According to rev-vdW-DF2//r2SCAN+rVV10, the reaction Si-H* + SiH(NMe2)3 → Si-NMe2* + SiH2(NMe2)2 (ligand's swap with surface hydrogen) on dimerized silicon (100)-(2×1) with one Si–H bond per dimer atom (1.18 nm² cell) (remark: not checked against measurements) has a reactant adsorption energy (negative if bound) of -0.59 eV, a net energy change from isolated reactants to isolated products of 0.08 eV, an energy of reaction with all products still adsorbed, relative to the isolated reactants of -0.28 eV and an energy of desorption of the volatile reaction product of 0.36 eV.
At the r2SCAN + T-matrix level, the nickel interstitial in zincblende boron nitride (neutral) (remark: not checked against measurements; rough, as a distortion around the defect is nearly unstable) shows a lowest resonant phonon-scattering frequency, sharp or broad, from the scattering phase shifts of 2.8 THz.
According to optB86b-vdW on r2SCAN geometries, cadmium diffusing by the vacancy mechanism in Ti₂AlC (P6₃/mmc, #194) (on Al's site, paired with a vacancy of Al) (remark: the same calculation in r2SCAN missed its lab check; diffusion in real samples may be far faster) has a diffusion activation energy at the equilibrium vacancy concentration, bulk Al reference of 3.68 eV.
According to r2SCAN+rVV10//rev-vdW-DF2, MoI₄* + H* → MoI₃* + HI* on the Si-terminated (10-11) surface of hexagonal MoSi₂ (remark: this method puts whole depositions too far uphill; the surface itself rearranges) has a surface reaction energy ΔE, each adsorbate in its own cell of 1.27 eV.
According to BEEF-vdW on rev-vdW-DF2 geometries, an ordered monolayer of the carboxylic acid C12H24O2 (R-COOH → RCOO* + H*, R = undecyl, H* on a surface anion) on bare rutile SnO2(110) (4.66 molecules per nm², 2 per cell) (remark: not checked against measurements; sensitive to the slab's thickness; not every molecule is bonded to the surface; protons moved, so the layer isn't quite the equation's product) has an average reaction energy per adsorbate (uncoated surface and gas as reference, negative = favourable) of -2.29 eV.
According to r2SCAN+rVV10, HfO₂ in the tetragonal P42/nmc phase with 3.12% magnesium and 3.12% molybdenum substitution on the cation sublattice (stress-free, one quasi-random Hf30MgMoO64 cell) has an average AIM (Bader) charge of Mg of 1.77 e, an average AIM (Bader) charge of Hf of 2.74 e, an average AIM (Bader) charge of Mo of 2.81 e and an average AIM (Bader) charge of O of -1.35 e.
According to DFT (r2SCAN), ruthenium (Ru) (Fm-3m, #225) (in uniaxial strain normal to (110), lateral lattice held) (remark: run without spin, though a magnetic state lies lower at the highest stress; past the first instability in r2SCAN) has a strain energy at 24% tensile strain of 794.8 meV per atom and a strain energy at 27% tensile strain of 928.7 meV per atom.
According to rev-vdW-DF2, Cu(iPr-amd) adsorbed on Al-terminated θ-CuAl2(001) precovered with 1.1 iPr-amd per nm² (1.83 nm² cell, iPr-amd: N,N'-diisopropylacetamidinate) (remark: this method missed its lab check on clean surfaces) has an adsorption energy E_ads (negative = bound) of -4.42 eV and an adsorption energy difference from the bare surface (positive if weaker) of -0.10 eV.
At the r2SCAN+rVV10 level, a gain peak (mostly the bend of OH bonded to Hf and Si) in the infrared difference spectrum (after less before, reacting groups only, field normal to the surface, 20 cm-1 line width) of the step O-Hf(C5H5)(OH)2* + H2O → O-Hf(OH)3* + CpH (earlier: HfCp(NMe2)3 binds at O-H and loses NMe2 as HNMe2, then H2O replaces the grafted group's NMe2 with OH, releasing HNMe2 (twice)) on α-cristobalite SiO2(101) with 4.9 single silanols per nm² (1.6 nm² cell) (remark: such values missed their lab check in r2SCAN+rVV10; the product may have lower forms) shows a harmonic wavenumber of 1113 1/cm.
According to DFT (r2SCAN), an additional Co atom in organosilicate glass (SiCOH) with a 25% fraction of CH₂ bridging groups (charge +1, mean over cells) (remark: the glass is a bond-switching model) has a Bader charge of Co at the highest-energy point of the migration path of 0.81 e, a M_tot at the migration TS of 2 μ_B, a shortest interatomic distance to Co at the migration transition state of 2.05 Å and a saddle-point strain energy of the amorphous network during migration of 0.53 eV.
According to ωB97M-V/SMD//B3LYP-D4 with 12 explicit outer waters plus a DLPNO-CCSD(T) correction found without them, the aqueous equilibrium [Zr(C3H3O4)(OH)(H2O)4]²⁺ ⇌ [Zr(C3H2O4)(OH)(H2O)4]⁺ + H⁺ (ligand, in any protonation state: malonate) (remark: the same calculation in ωB97M-V/SMD missed its lab check; the method's mean absolute error on like measurements is 1.9 log units) has an acid dissociation exponent at 25 °C of -1.5.
According to TASK, a Ga vacancy containing extra H near the interface of amorphous HfO₂ on amorphous InGaZnO₄ (1.0 Å into the amorphous InGaZnO4 from interface 1) (remark: one site in one model; a metastable level in HSE06; the glass itself may hold the carrier; the defect moves or rebonds away from this site; includes a wider rearrangement of the stack; the same calculation in HSE06 missed its lab check) has a -1/-2 CTL referenced to the VBM of amorphous InGaZnO₄ of 0.08 eV.
At the r2SCAN ΔSCF on r2SCAN+rVV10 geometries level, a C atom (bonded to O and 2 Co; one of 2 alike) of intact adsorbed Co2(CO)8 on bare Cu(111) (coverage 1.14 per nm²) (remark: its lab check passed, but had no case like this; at best metastable, as a reacted form is lower) shows a binding energy of the C 1s photoemission line (zero at the Fermi level, calibrated using one measured line) of 285.91 eV.
According to transition-state theory on RPBE with PBEsol's prefactor, a single Co adatom at a close-packed step on vicinal Nb(110) (remark: the same calculation in r2SCAN+rVV10 missed its lab check on barriers; functionals disagree on its spin; the slab's magnetism may be an artefact) has a downhill hop rate across the step edge, per path, 25 °C of 2.5e-06 s⁻¹, a downhill hop rate across the step edge, per path, 100 °C of 0.010 s⁻¹, a downhill hop rate across the step edge, per path, 250 °C of 130 s⁻¹ and a downhill hop rate across the step edge, per path, 400 °C of 25000 s⁻¹.
At the rev-vdW-DF2 level, CNH₂* dissociation into NH₂* and C* on Pt(111) shows a d_TS(C-N), breaking bond of 2.22 Å, an imaginary frequency of the transition state (magnitude, rigid slab) of 271 1/cm, a transition-state net Bader charge of the adsorbate of -0.32 e and an E_ZPE(TS) − E_ZPE(IS) of -0.04 eV.
According to HSE06 on r2SCAN geometries, an O atom (bonded to 2 In, 1 Ga and 1 Zn; 3.25 Å from the defect) at an O vacancy with one H 2.9 Å away (charge -1; as H on metal; the missing O was bonded to 2 In and 2 Ga; the metals nearest to the vacant site are Zn at 0.9 Å, In at 2.2 Å, In at 2.4 Å, Ga at 2.6 Å and Zn at 3.4 Å) in amorphous In-Ga-Zn oxide (In:Ga:Zn = 2:3:1) (remark: such values missed their lab check; a learned potential made the glass; metals trap two of the electrons, and in HSE06 such forms are almost never as stable as charge +1) has a C_Q (e²qQ/h) of ¹⁷O of -3.53 MHz.
According to DFT (r2SCAN), a Ga atom (bonded to 6 O at 1.93 to 2.04 Å) in amorphous In-Ga oxide (In:Ga = 1:5) (defect-free, quenched sample 7) (remark: such values missed their lab check; a learned potential made the glass) has a gallium-71 quadrupolar coupling C_Q of -4.0 MHz and an EFG tensor asymmetry of 0.76.
At the rev-vdW-DF2 level, the reaction C2H4* → 2 CH2* on Si-terminated PtSi(011) (axes b < a < c) precovered with 15.8 Si per nm² (1.58 nm² cell) (remark: not checked against measurements; the surface itself rearranges; the layer rearranges into a higher form than its reference, and a lower one may exist; the search may have missed a lower arrangement of the layer) shows a surface reaction energy ΔE, each adsorbate in its own cell of 0.01 eV.
According to HSE06 on r2SCAN geometries, an O atom (bonded to 2 In and 1 Ga at 1.89 to 2.10 Å) in a-InGaZnO (In:Ga:Zn = 3:2:1) (defect-free, quenched sample 7) (remark: such values missed their lab check; a learned potential made the glass) has a C_Q (e²qQ/h) of ¹⁷O of 3.83 MHz.
According to harmonic transition-state theory on optB88-vdW//rev-vdW-DF2, the reaction Ni(tmeda)(CH3)Cl* + H* → Ni(tmeda)Cl* + CH4* on Al-terminated Ni2Al3(10-11) (tmeda: tetramethylethylenediamine) (remark: the same calculation in rev-vdW-DF2 missed its lab check on barriers; the barrier may be far too high, as the path may not begin at the reactant's lowest pose; only an estimate, as no saddle converged; further bonds break past the saddle) has a log10 of the site-normalized backward rate constant in s⁻¹ at unit coverages, 300 °C of -14.1.
At the rev-vdW-DF2 level, cod(ads) + O(ads) → cyclo[CCH₂CH₂CHCHCH₂CH₂CH](ads) + OH(ads) on Ir(100) (cod: 1,5-cyclooctadiene) shows a d_TS(C-H), breaking bond of 1.37 Å, a H···O distance in the TS geometry (bond making) of 1.25 Å, an imaginary frequency of the transition state (magnitude, rigid slab) of 1495 1/cm, a transition-state net Bader charge of the adsorbate of -0.74 e and an E_ZPE(TS) − E_ZPE(IS) of -0.14 eV.
According to r2SCAN+rVV10, the etch step CF4(g) → CF2 (on 1 N) + 2 F (each on 1 Si), with the surface's Si-N formed (CF4 breaking its C-F bond) on clean β-Si₃N₄(0001) surface (1.50 nm² cell) (remark: not checked against measurements; the surface is metastable, as it has a lower form) has an adsorption energy before reaction (negative if bound) of -0.42 eV and a product energy with respect to the separated reactants of -5.00 eV.
At the harmonic transition-state theory on r2SCAN+rVV10//rev-vdW-DF2 level, the reaction Co(Me-amd)2* → Co(CH3NC(CH3)NCH2)(Me-amd)* + H* on Co/Si-terminated CoSi(100) precovered with 6.4 Cl per nm² (1.56 nm² cell, Me-amd: N,N'-dimethylacetamidinate) (remark: the same calculation in rev-vdW-DF2 missed its lab check on clean surfaces' barriers; the barrier may be far too high, as the path may not begin at the reactant's lowest pose; the surface itself rearranges; the layer rearranges into a higher form than its reference, and a lower one may exist; the barrier may be too low, as DFT didn't follow the whole path; the slab's lower magnetic state isn't used; may be too fast, as any rise to the separated fragments isn't counted; may be bound too weakly, as this method favours another spin) shows a log10 of the probability of reaction per impinging gas molecule at 300 °C, provided the layer does not block it of 0.0.
At the r2SCAN ΔSCF on HSE06 geometries level, an O atom (bonded to 3 Zr at 2.12 to 2.21 Å; 1.9 Å from the defect's centre; 3.3 Å into the amorphous ZrO2 from the interface) at an O vacancy (charge 0; 4.2 Å into the amorphous ZrO2 from the interface) in a stack of a-ZrO₂/a-Al₂O₃ stack (remark: atoms' shifts narrowly missed their lab check; one small model of the interface; includes a wider rearrangement of the stack) shows an O 1s core-electron binding energy shift (ΔCEBE), zeroed at the interior average of the amorphous ZrO₂ film without the defect of -0.62 eV.